1. AuGeN in P63mc: PET-OMat-S (machine-learned potential) (remark: doubtful: it relaxed to a cell whose proportions differ from the given one's by over 8%) volume 18.5 Å³ per atom
2. ordered Sn0.0625Si0.4375Ge0.5 in Pm, (100) biaxial strain, ε = +1%: DFT-PBEsol volume 22.3 Å³ per atom
3. Zr2CN in R-3m: DFT-PBE volume 12.6 Å³ per atom
4. ordered Mg0.5Cd0.5SnO3 in R3: LAK computed band gap 2.40 eV